Computed values

According to CHGNet 0.3.0 (machine-learned potential), a (10-10)-oriented hexagonal ferrous selenide surface [P63/mmc] (6.6 Å film) has a surface formation energy of 0.4 J/m^2.
According to GGA-PBEsol, a (11-20)-oriented BFO surface [R3c] (5.5 Å film) (remark: not the ground state) has a surface formation energy of 0.7 J/m^2.
At the GGA-PBEsol level, a (11-20)-oriented PbSi3C4 surface [P3m1] (8.1 Å film) shows a surface formation energy of 1.2 J/m^2.
At the LAK level, a (0001)-oriented Ba3GaN3 surface [P63/m] (11.4 Å film) (remark: doubtful: it includes the strain energy of another functional's geometry) shows a surface formation energy of 0.4 J/m^2.
At the GGA-PBE level, the (110) surface of MoGeSi [I4mm] (7.0 Å film) shows a surface formation energy of 1.9 J/m^2.
At the GGA-PBE level, a (001)-oriented rock-salt muriate of potash surface (9.3 Å film) (remark: doubtful: it includes the strain energy of another functional's geometry) shows a surface formation energy of 0.1 J/m^2. Measurements on it find a surface energy of 0.11 J/m² (single crystal, (001) face, 298 K, in air, cleavage).
At the WC level, a (111)-oriented Au3Cd surface [Pm-3m] (4.9 Å film) (remark: doubtful: it includes the strain energy of another functional's geometry) shows a surface formation energy of 0.9 J/m^2.
At the GGA-PBEsol level, a (010)-oriented CdAl2SnSb4 surface [Cm] (4.5 Å film) shows a surface formation energy of 0.4 J/m^2.
At the PET-OMat-S (machine-learned potential) level, a (100)-oriented RuNi2Al3 surface [Cmmm] (8.1 Å film) shows a surface formation energy of 1.8 J/m^2.
According to GGA-PBEsol, a (100)-oriented lanthanum silver oxysulfide surface [P4/nmm] (8.1 Å film) has a surface formation energy of 0.9 J/m^2.
According to SevenNet-l3i5 (machine-learned potential), the (100) surface of CePt2Si2 [P4/nmm] (6.3 Å film) has a surface formation energy of 1.2 J/m^2.
At the rigid-ion Morse (force field) level, the (010) surface of Mg5ZnO6 [Cmmm] (19.0 Å film) shows a surface formation energy of 1.1 J/m^2.